Calculated properties

At the GGA-PBEsol level, SrBaF₄ [R-3m] shows a static dielectric constant of 8.0.